Calculations on the SrAcRh(101) surface (Pnma) with r2SCAN meta-GGA yield a vacuum work function of 2.41 eV.
With r2SCAN meta-GGA, we obtain for the RbCdGe(011) surface (P2<sub>1</sub>/c) a vacuum work function of 1.56 eV.